Simulation summary

(La, Sc) co-doped Ruddlesden-Popper Sr$_{5}$Ti$_{4}$O$_{13}$ (2 La on Sr sites and 2 Sc on Ti sites per 2 formula units), lowest arrangement found, stress-free, space group P-1; DFT (PBEsol) (remark: not checked against measurements); lowest optical phonon frequency ω(Γ) for the 44-atom cell with no LO-TO correction: 39 cm^-1; maximum optical phonon frequency at Γ (44-atom cell, LO–TO splitting neglected): 792 cm^-1
BN (F-43m), C on N's site next to S on N's site, charge +1, spin 1/2, about Cs symmetry, nucleus: S with 4 B at 1.79 to 1.81 Å, part of the defect, 2.5 Å from the atom with the most spin; hybrid DFT (HSE06) (remark: the isotropic part lacks core polarization); A$_{iso}$(³³S): 29.5 MHz; anisotropic ³³S hyperfine parameter b (A∥ = a + 2b): 12.7 MHz